Calculated properties

compound & functional & remark & barrier height from the separately adsorbed reactants [eV] \\
\hline
elementary step CH$_{2}$CHCHCH$_{2}$* + O* → CH$_{2}$CHCCH$_{2}$* + OH* on Ru(10-15) & optB88-vdW//rev-vdW-DF2 & the same calculation in rev-vdW-DF2 missed its lab check & 2.15 \\